{"formula": "CaOs2P2", "sg": "I4/mmm", "xc": "r²SCAN", "electric field gradient V_zz at Os [×10²¹ V/m²]": 12.2, "Os quadrupolar asymmetry parameter η_Q": 0.00}
{"formula": "tetragonal La2Rh4AuSn3", "sg": "#115", "xc": "r²SCAN", "electric field gradient V_zz at Au [×10²¹ V/m²]": 1.73, "Au quadrupolar asymmetry parameter η_Q": 0.00}
{"formula": "monoclinic C6H18O6OsP3S6", "sg": "#15", "xc": "r²SCAN+rVV10", "electric field gradient V_zz at Os [×10²¹ V/m²]": -29.9, "Os quadrupolar asymmetry parameter η_Q": 0.07, "Os quadrupolar coupling magnitude [MHz]": 621, "highest Os NQR frequency [MHz]": 311}
{"formula": "Sc5Pt2Au", "sg": "Pbam", "xc": "r²SCAN", "electric field gradient V_zz at Pt [×10²¹ V/m²]": 31.3, "Pt quadrupolar asymmetry parameter η_Q": 0.96, "electric field gradient V_zz at Au [×10²¹ V/m²]": -20.5, "Au quadrupolar asymmetry parameter η_Q": 0.43, "Au quadrupolar coupling magnitude [MHz]": 272, "highest Au NQR frequency [MHz]": 140}
{"formula": "monoclinic Nb2Pd8Pt", "sg": "#12", "xc": "r²SCAN", "electric field gradient V_zz at Pt [×10²¹ V/m²]": -21.5, "Pt quadrupolar asymmetry parameter η_Q": 0.35}
{"formula": "orthorhombic Ca12Zn5In", "sg": "#71", "xc": "r²SCAN", "electric field gradient V_zz at In [×10²¹ V/m²]": -5.00, "In quadrupolar asymmetry parameter η_Q": 0.49, "In quadrupolar coupling magnitude [MHz]": 93.4, "highest In NQR frequency [MHz]": 15.3}
{"formula": "monoclinic AuGeAs", "sg": "#5", "xc": "r²SCAN", "electric field gradient V_zz at Au [×10²¹ V/m²]": 43.1, "Au quadrupolar asymmetry parameter η_Q": 0.13, "Au quadrupolar coupling magnitude [MHz]": 570, "highest Au NQR frequency [MHz]": 286, "Ge quadrupolar asymmetry parameter η_Q": 0.10}
{"formula": "AuSn2Se", "sg": "R-3m", "xc": "r²SCAN+rVV10", "electric field gradient V_zz at Au [×10²¹ V/m²]": -16.3, "Au quadrupolar asymmetry parameter η_Q": 0.00, "Au quadrupolar coupling magnitude [MHz]": 216, "highest Au NQR frequency [MHz]": 108}